First-principles data

Ga3InCa4 (space group Pmm2, no. 25) by r2SCAN => G-modulus 26.7 GPa, Young's modulus of elasticity 64.9 GPa, Poisson ratio 0.21, D_calc 3.74 g/cm^3, inverse volume compressibility 35.3 GPa, universal elastic anisotropy (AU) 1.5
Ag4La3Ba (space group P4/mmm, no. 123) by r2SCAN => G-modulus 16.9 GPa, Young's modulus of elasticity 45.2 GPa, Poisson ratio 0.34, D_calc 7.05 g/cm^3, inverse volume compressibility 45.9 GPa, universal elastic anisotropy (AU) 0.11
ScRh6Si4 (space group P-6m2) by r2SCAN => G-modulus 93.0 GPa, Young's modulus of elasticity 245 GPa, Poisson ratio 0.32, D_calc 8.31 g/cm^3, inverse volume compressibility 225 GPa, universal elastic anisotropy (AU) 0.21
Ba3(VO)2(PO4)4 (space group P-1) by r2SCAN => G-modulus 34.3 GPa, Young's modulus of elasticity 86.0 GPa, Poisson ratio 0.25, D_calc 4.03 g/cm^3, inverse volume compressibility 55.9 GPa, universal elastic anisotropy (AU) 0.57
SrGeV2O8 (space group C2/m, no. 12) by r2SCAN => G-modulus 40.6 GPa, Young's modulus of elasticity 101 GPa, Poisson ratio 0.25, D_calc 3.93 g/cm^3, inverse volume compressibility 56.7 GPa, universal elastic anisotropy (AU) 1.2
CsPbBr3 (space group P4/mbm) by r2SCAN+rVV10 => G-modulus 8.1 GPa, Young's modulus of elasticity 21.7 GPa, Poisson ratio 0.34, D_calc 4.87 g/cm^3, inverse volume compressibility 21.8 GPa, universal elastic anisotropy (AU) 1.7 [lab value: CsPbBr3 (Pnma): Young's modulus = 15.8 GPa, bulk modulus = 15.5 GPa; CsPbBr3 (orthorhombic, Pnma): density = 4.87 g/cm³ (300 K)]
Al9Pt3Y (space group R32, no. 155) by r2SCAN => G-modulus 82.2 GPa, Young's modulus of elasticity 203 GPa, Poisson ratio 0.23, D_calc 6.69 g/cm^3, inverse volume compressibility 128 GPa, universal elastic anisotropy (AU) 0.07
Al15Rh7Ti8 (space group Imm2, no. 44) by r2SCAN => G-modulus 94.0 GPa, Young's modulus of elasticity 236 GPa, Poisson ratio 0.25, D_calc 5.58 g/cm^3, inverse volume compressibility 159 GPa, universal elastic anisotropy (AU) 0.05
Al5Zn3Sr2 (space group Ibam, no. 72) by r2SCAN => G-modulus 41.1 GPa, Young's modulus of elasticity 101 GPa, Poisson ratio 0.22, D_calc 4.04 g/cm^3, inverse volume compressibility 60.5 GPa, universal elastic anisotropy (AU) 0.43
PtNi2Si2 (space group P4/mbm, no. 127) by r2SCAN => G-modulus 61.7 GPa, Young's modulus of elasticity 169 GPa, Poisson ratio 0.37, D_calc 10.1 g/cm^3, inverse volume compressibility 205 GPa, universal elastic anisotropy (AU) 0.70
Pt4NiSc5 (space group P4/mmm, no. 123) by r2SCAN => G-modulus 45.7 GPa, Young's modulus of elasticity 124 GPa, Poisson ratio 0.36, D_calc 10.2 g/cm^3, inverse volume compressibility 143 GPa, universal elastic anisotropy (AU) 0.19
AlCo5O8 (space group R-3m, no. 166) by r2SCAN+U => G-modulus 91.5 GPa, Young's modulus of elasticity 240 GPa, Poisson ratio 0.31, D_calc 5.64 g/cm^3, inverse volume compressibility 214 GPa, universal elastic anisotropy (AU) 0.54
Au5Ca4Sr (space group P4/mmm, no. 123) by r2SCAN => G-modulus 21.3 GPa, Young's modulus of elasticity 56.4 GPa, Poisson ratio 0.32, D_calc 8.46 g/cm^3, inverse volume compressibility 53.2 GPa, universal elastic anisotropy (AU) 0.04
CuCoSnS4 (space group Imma) by r2SCAN => G-modulus 51.6 GPa, Young's modulus of elasticity 131 GPa, Poisson ratio 0.27, D_calc 4.92 g/cm^3, inverse volume compressibility 95.8 GPa, universal elastic anisotropy (AU) 0.25
Ti2MnO4 (space group I4_1/a, no. 88) by r2SCAN+U => G-modulus 49.6 GPa, Young's modulus of elasticity 135 GPa, Poisson ratio 0.36, D_calc 4.38 g/cm^3, inverse volume compressibility 162 GPa, universal elastic anisotropy (AU) 0.39 [lab value: Ti2MnO4 (spinel, Fd-3m): density = 4.37 g/cm³ (pycnometry)]
TlSe-type InKS2 (space group I4/mcm, no. 140) by r2SCAN => G-modulus 16.6 GPa, Young's modulus of elasticity 41.6 GPa, Poisson ratio 0.25, D_calc 3.54 g/cm^3, inverse volume compressibility 26.3 GPa, universal elastic anisotropy (AU) 1.3
Bi6ZrO16P2 (space group C2, no. 5) by r2SCAN => G-modulus 25.7 GPa, Young's modulus of elasticity 67.8 GPa, Poisson ratio 0.32, D_calc 7.73 g/cm^3, inverse volume compressibility 58.9 GPa, universal elastic anisotropy (AU) 4.3
RuFe2Hf3 (space group P4/mmm, no. 123) by r2SCAN => G-modulus 92.4 GPa, Young's modulus of elasticity 235 GPa, Poisson ratio 0.27, D_calc 13 g/cm^3, inverse volume compressibility 174 GPa, universal elastic anisotropy (AU) 0.42
Ag2Sr2SeSF2 (space group P4mm, no. 99) by r2SCAN => G-modulus 30.2 GPa, Young's modulus of elasticity 77.8 GPa, Poisson ratio 0.29, D_calc 5.75 g/cm^3, inverse volume compressibility 61.1 GPa, universal elastic anisotropy (AU) 0.30
Zn6MgCa12 (space group Im-3, no. 204) by r2SCAN => G-modulus 11.1 GPa, Young's modulus of elasticity 29.0 GPa, Poisson ratio 0.31, D_calc 2.50 g/cm^3, inverse volume compressibility 25.3 GPa, universal elastic anisotropy (AU) 0.00
FeVTa6 (space group I4/mmm, no. 139) by r2SCAN => G-modulus 65.8 GPa, Young's modulus of elasticity 177 GPa, Poisson ratio 0.34, D_calc 14.9 g/cm^3, inverse volume compressibility 186 GPa, universal elastic anisotropy (AU) 0.05
Rh9Fe2Cr (space group P4/mmm, no. 123) by r2SCAN => G-modulus 128 GPa, Young's modulus of elasticity 327 GPa, Poisson ratio 0.27, D_calc 11.2 g/cm^3, inverse volume compressibility 241 GPa, universal elastic anisotropy (AU) 0.65
AlBC (space group P-6m2) by r2SCAN => G-modulus 176 GPa, Young's modulus of elasticity 400 GPa, Poisson ratio 0.14, D_calc 2.88 g/cm^3, inverse volume compressibility 168 GPa, universal elastic anisotropy (AU) 0.90
AlPt5Sc4 (space group P4/mmm, no. 123) by r2SCAN => G-modulus 50.2 GPa, Young's modulus of elasticity 136 GPa, Poisson ratio 0.36, D_calc 11.5 g/cm^3, inverse volume compressibility 158 GPa, universal elastic anisotropy (AU) 0.36
Pt3ScY2Si4 (space group P-4m2, no. 115) by r2SCAN => G-modulus 52.1 GPa, Young's modulus of elasticity 139 GPa, Poisson ratio 0.34, D_calc 8.48 g/cm^3, inverse volume compressibility 140 GPa, universal elastic anisotropy (AU) 0.14
Cr4GaCuSe8 (space group F-43m, no. 216) by r2SCAN => G-modulus 38.2 GPa, Young's modulus of elasticity 98.6 GPa, Poisson ratio 0.29, D_calc 5.59 g/cm^3, inverse volume compressibility 78.8 GPa, universal elastic anisotropy (AU) 0.18
Pd6AuZn (space group C2/m) by r2SCAN => G-modulus 45.0 GPa, Young's modulus of elasticity 124 GPa, Poisson ratio 0.38, D_calc 12.4 g/cm^3, inverse volume compressibility 174 GPa, universal elastic anisotropy (AU) 1.7
La2MgIr2 (space group C2/c) by r2SCAN => G-modulus 28.9 GPa, Young's modulus of elasticity 77.6 GPa, Poisson ratio 0.34, D_calc 9.74 g/cm^3, inverse volume compressibility 83.0 GPa, universal elastic anisotropy (AU) 0.53
Zr3ScP4 (space group P2/c, no. 13) by r2SCAN => G-modulus 80.9 GPa, Young's modulus of elasticity 202 GPa, Poisson ratio 0.25, D_calc 4.96 g/cm^3, inverse volume compressibility 132 GPa, universal elastic anisotropy (AU) 1.0
Tl2S (thallous sulfide) (space group P31m, no. 157) by r2SCAN+rVV10 => G-modulus 10.7 GPa, Young's modulus of elasticity 27.7 GPa, Poisson ratio 0.29, D_calc 8.43 g/cm^3, inverse volume compressibility 22.1 GPa, universal elastic anisotropy (AU) 2.4 [lab value: Tl2S (carlinite, R-3): density = 8.39 g/cm³ (single crystal)]
ZnFeSc2C (space group P4/mmm, no. 123) by r2SCAN => G-modulus 77.3 GPa, Young's modulus of elasticity 189 GPa, Poisson ratio 0.22, D_calc 4.84 g/cm^3, inverse volume compressibility 113 GPa, universal elastic anisotropy (AU) 0.62
cubic potassium hexafluoromanganate by r2SCAN+U => G-modulus 11.5 GPa, Young's modulus of elasticity 29.7 GPa, Poisson ratio 0.29, D_calc 3.06 g/cm^3, inverse volume compressibility 23.7 GPa, universal elastic anisotropy (AU) 0.05 [lab value: density = 2.891 g/cm³ (cubic, K2PtCl6 type, X-ray diffraction)]